Formula, Case, Method, Remark, Result
bare Si(001) slab with the (2×1) reconstruction, "band of the umbrella of SiH3 bonded to Sn (one mode per cell) at the reacting site after the step SiH4(g) → SiH3* + H* (at the two atoms of one dimer (bare Si and bare Sn)), computational cell 2.4 nm² in area", rev-vdW-DF2, the product may have lower forms, harmonic wavenumber 807 cm-1
"bare Ge(100), with buckled dimers (p(2×2))", "band of the Hf-Cl stretch of Cl bonded to Ge and Hf (one mode per cell) at the reacting site after the step HfCl4 → HfCl3* + Cl*, 1.3 nm² cell", DFT (PBEsol), the product may have lower forms, harmonic wavenumber 303 cm-1
amorphous Si3N4 with 4.3 F and 4.3 NH per nm², "band of the bend of NH bonded to two Si (mixed with the antisymmetric Si-N stretch of NH bonded to two Si; the higher in wavenumber of 2 such; 4 modes per cell), computational cell 1.2 nm² in area", DFT (PBEsol), "such values missed their lab check in r2SCAN+rVV10; one small patch, and a learned potential made the glass", harmonic wavenumber (intensity-weighted mean) 1062 cm-1
"hydroxylated α-cristobalite SiO2(101) (single silanols, 4.9 OH/nm²)", "band of the twist of SiH2 bonded to two O (one mode per cell) at the reacting site after the step O-SiH2I* + H2O → O-SiH2(OH)* + HI (earlier: SiH2I2 binds at O-H and loses I as HI), computational cell 1.6 nm² in area", rev-vdW-DF2, such values missed their lab check in r2SCAN+rVV10; the product may have lower forms, harmonic wavenumber 746 cm-1
hydroxylated monoclinic HfO2(001) (bridging OH density 7.6 nm⁻²), "band of the rock of CH3 bonded to Si (mixed with the antisymmetric Si-C stretch of CH3 bonded to Si; the 3rd highest in wavenumber of 3 such; 2 modes per cell) at the reacting site after the step O-H* + SiMe3(NMe2) → O-SiMe3* + HNMe2, computational cell 1.1 nm² in area", DFT (PBEsol), such values missed their lab check in r2SCAN+rVV10; the product may have lower forms, harmonic wavenumber (intensity-weighted mean) 650 cm-1
4H-SiC, "C-H pair (C_Si–H_i), 4H polytype, charge 0, Cs symmetry, local vibrational mode: the 2nd highest of 5, a bend or wag of H across its bond to C", RPBE at r2SCAN's lattice, -, harmonic wavenumber 990 cm-1
hydroxylated α-Al2O3(0001) surface with 15.3 bridging OH groups per nm², "band of the bend of OH bonded to two Al (the highest in wavenumber of 3 such; 8 modes per cell) at the reacting site before the step O-H* + MoOCl4 → O-MoOCl3* + HCl, computational cell 1.4 nm² in area", rev-vdW-DF2, "such values missed their lab check in r2SCAN+rVV10; less sure, as it couples to atoms that were held", harmonic wavenumber (intensity-weighted mean) 901 cm-1
gaseous MnF3⁻, "sextet, anion of: manganese trifluoride", ωB97X-D3(BJ), -, harmonic wavenumber (mode 1 of 6 in ascending order) 121 cm-1; harmonic wavenumber (mode 2 of 6 in ascending order) 124 cm-1; harmonic wavenumber (mode 3 of 6 in ascending order) 146 cm-1; harmonic wavenumber (mode 4 of 6 in ascending order) 473 cm-1; harmonic wavenumber (mode 5 of 6 in ascending order) 503 cm-1; harmonic wavenumber (mode 6 of 6 in ascending order) 504 cm-1
gaseous CuClBr, name: bromochlorocopper, ωB97X-D3(BJ), -, harmonic wavenumber (mode 1 of 4 in ascending order) 22 cm-1; harmonic wavenumber (mode 2 of 4 in ascending order) 40 cm-1; harmonic wavenumber (mode 3 of 4 in ascending order) 276 cm-1; harmonic wavenumber (mode 4 of 4 in ascending order) 471 cm-1
"Si0.5Ge0.5(100)-(2×1), with one H on each dimer atom", "band of the bend of GeH bonded to three Si (2 modes per cell), 1.2 nm² cell", rev-vdW-DF2, one random arrangement of the alloy, harmonic wavenumber (intensity-weighted mean) 541 cm-1
pristine Ru(0001), "band of the antisymmetric deformation of CH3 bonded to three Ru (the lower in wavenumber of 2 such; one mode per cell) at the reacting site before the step Me* + H* → CH4 (earlier: CH4 dissociates at a bond to H), computational cell 1.0 nm² in area", rev-vdW-DF2, such values missed their lab check in r2SCAN+rVV10, harmonic wavenumber 1253 cm-1
gaseous MoOF, name: fluorooxomolybdenum, ωB97X-D3(BJ), -, harmonic wavenumber (mode 1 of 3 in ascending order) 186 cm-1; harmonic wavenumber (mode 2 of 3 in ascending order) 650 cm-1; harmonic wavenumber (mode 3 of 3 in ascending order) 1064 cm-1
gaseous PFBr2⁻, "doublet, anion of: dibromofluorophosphine", ωB97X-D3(BJ), -, harmonic wavenumber (mode 1 of 6 in ascending order) 38 cm-1; harmonic wavenumber (mode 2 of 6 in ascending order) 118 cm-1; harmonic wavenumber (mode 3 of 6 in ascending order) 152 cm-1; harmonic wavenumber (mode 4 of 6 in ascending order) 168 cm-1; harmonic wavenumber (mode 5 of 6 in ascending order) 302 cm-1; harmonic wavenumber (mode 6 of 6 in ascending order) 817 cm-1